## Sc₂MgGeP₄ (Pm)
r2SCAN+rVV10 results
net spin moment: 0.0 μB/atom